With r2SCAN+rVV10 on r2SCAN geometries, we obtain for the recoil ejection of Cl from the surface of Cl/Cu(100) at a coverage of 7.9 atoms/nm² (outermost Cl atom with 4 Cl-Cu bonds to the surface, recoil along the outward surface normal, 1.01 nm² cell, 0 K) (remark: the same calculation in r2SCAN missed its lab check on differences between elements' cohesive energies) a neutral Cl removal energy at frozen geometry of 3.47 eV.
Calculations on the recoil ejection of F from the surface of TiN(111), with a full layer of F in the places of the next N (kick along the outward normal to the F atom, which has 3 F-Ti bonds to the surface and lies 0.02 Å below the highest atom, 0.93 nm² cell at 0 K) with PBEsol on r2SCAN geometries (remark: not checked against measurements) yield a neutral F removal energy at frozen geometry of 6.65 eV.
With RPBE on r2SCAN geometries, we obtain for the recoil ejection of O from the surface of bare tetragonal SrTiO3(001), SrO-ended (kick along the outward normal to the O atom, which has 1 O-Ti and 4 O-Sr bonds to the surface and is outermost, 1.21 nm² cell at 0 K) (remark: not checked against measurements) a neutral O removal energy at frozen geometry of 8.07 eV.
With HSE06 on r2SCAN geometries, we obtain for the recoil ejection of HfBr2 from the surface of ($\bar{1}$11) facet of monoclinic HfO$_2$, bare before replacement of O by 2 Br at 3.1 nm⁻² (collective kick of the HfBr$_2$ unit (shared ligands in) along the surface normal, outward, 4 Hf–O and 3 Br–Hf bonds to the surface, Hf at −2.50 Å relative to the highest atom, 1.31 nm² cell, 0 K) (remark: not checked against measurements) a neutral HfBr$_2$ removal energy at frozen geometry of 19.01 eV.
Calculations on the recoil ejection of SF2 from the surface of monolayer of MoS2, then modified (added F: 1.4 per nm²) (kick along the outward normal to the group SF2 as a whole, which has 3 S-Mo bonds to the surface and whose S lies 1.35 Å below the highest atom, 1.40 nm² cell at 0 K) with r2SCAN+rVV10 on r2SCAN geometries (remark: not checked against measurements) yield a neutral SF$_2$ removal energy at frozen geometry of 3.18 eV.
Calculations on the recoil ejection of O from the surface of fluorinated anatase TiO2(001), with 4.7 terminal F per nm² (kick along the outward normal to the O atom, which has 2 O-Ti bonds to the surface and lies 0.91 Å below the highest atom, 1.28 nm² cell at 0 K) with DFT (r2SCAN) (remark: not checked against measurements) yield a neutral O removal energy at frozen geometry of 8.85 eV.
With RPBE on r2SCAN geometries, we obtain for the recoil ejection of F from the surface of Si(111), with one Cl on each top Si atom, then modified (Cl replaced by F: 2.6 per nm²) (kick along the outward normal to the F atom, which has 1 F-Si bond to the surface and lies 0.45 Å below the highest atom, 1.15 nm² cell at 0 K) (remark: the same calculation in r2SCAN missed its lab check on differences between elements' cohesive energies) a neutral F removal energy at frozen geometry of 5.50 eV.
Calculations on the recoil ejection of AlCl from the surface of Cl/Al(110) at a coverage of 13.3 atoms/nm² (kick along the outward normal to the group fragment of 1 Al and 1 Cl as a whole with ligands that it shared with its neighbours, which has 6 Al-Al and 1 Cl-Al bonds to the surface and whose Al lies 5.69 Å below the highest atom, 0.90 nm² cell at 0 K) with PBEsol on r2SCAN geometries (remark: the same calculation in r2SCAN missed its lab check on differences between elements' cohesive energies) yield a frozen-atom removal energy (to take neutral fragment of 1 Al and 1 Cl far away with every atom frozen) of 4.02 eV.
With DFT (r2SCAN), we obtain for the recoil ejection of O from the surface of O/Ru(10$\bar{1}$0) at a coverage of 1.1 atoms/nm² (outermost O atom with 3 O-Ru bonds to the surface, recoil along the outward surface normal, 0.92 nm² cell, 0 K) (remark: this method missed its lab check on differences between elements' cohesive energies; r2SCAN probably overstates the slab's magnetism) a neutral O removal energy at frozen geometry of 5.69 eV.
Calculations on the recoil ejection of MoH from the surface of initially bare Mo(110), then modified (added H: 14.3 per nm²) (kick along the outward normal to the group MoH as a whole with ligands that it shared with its neighbours, which has 10 Mo-Mo, 2 Mo-H and 2 H-Mo bonds to the surface and whose Mo lies 1.08 Å below the highest atom, 0.84 nm² cell at 0 K) with r2SCAN+rVV10 on r2SCAN geometries (remark: the same calculation in r2SCAN missed its lab check on differences between elements' cohesive energies) yield a neutral MoH removal energy at frozen geometry of 8.94 eV.
With HSE06 on r2SCAN geometries, we obtain for the recoil ejection of OH from the surface of Si$_{0.5}$Ge$_{0.5}$(100)-(2×1) with one H on each dimer atom, then O added at 13.1 per nm² (center-of-mass impulse on OH along the outward normal, with its O atom 0.26 Å below the highest atom and 1 O-Si bond to the substrate, cell area 1.22 nm², T = 0 K) (remark: not checked against measurements) a neutral OH removal energy at frozen geometry of 5.81 eV.
With PBEsol on r2SCAN geometries, we obtain for the recoil ejection of Cl from the surface of reconstructed amorphous InGaZnO$_4$ with OH, plus 3.4 HCl per nm² (outward normal impulse on an outermost chlorine atom bound to 1 surface zinc atom, 1.16 nm² simulation cell at 0 K) (remark: not checked against measurements; a learned potential made the glass) a neutral Cl removal energy at frozen geometry of 4.54 eV.
With r2SCAN+rVV10 on r2SCAN geometries, we obtain for the recoil ejection of F from the surface of (10$\bar{1}$0) surface of AlN with one F bonded to each surface Al and one H bonded to each surface N (outward normal impulse on an outermost fluorine atom bound to 1 surface aluminum atom, 0.93 nm² simulation cell at 0 K) (remark: not checked against measurements) a neutral F removal energy at frozen geometry of 7.21 eV.
Calculations on the recoil ejection of F from the surface of GaN(0001) with three F for every four top Ga atoms (outward normal impulse on an outermost fluorine atom bound to 1 surface gallium atom, 1.05 nm² simulation cell at 0 K) with HSE06 on r2SCAN geometries (remark: not checked against measurements) yield a neutral F removal energy at frozen geometry of 5.50 eV.
With RPBE on r2SCAN geometries, we obtain for the recoil ejection of NH from the surface of a-Si$_2$N$_2$O bearing 1.7 NH$_2$, 3.4 OH and 3.4 NH per nm² (NH recoiling as a unit along the outward normal, bound to the surface by 2 N–Si bonds, its N initially 1.94 Å below the uppermost atom, 1.18 nm² supercell at 0 K) (remark: not checked against measurements; a learned potential made the glass) a neutral NH removal energy at frozen geometry of 6.73 eV.
With DFT (r2SCAN), we obtain for the recoil ejection of Si(CH3) from the surface of α-cristobalite SiO2(101) with 4.9 Si-CH3 per nm² (Si(CH$_3$) recoiling as a unit along the outward normal, bound to the surface by 3 Si–O bonds, its Si initially 2.42 Å below the uppermost atom, 1.63 nm² supercell at 0 K) (remark: not checked against measurements) a neutral Si(CH$_3$) removal energy at frozen geometry of 16.27 eV.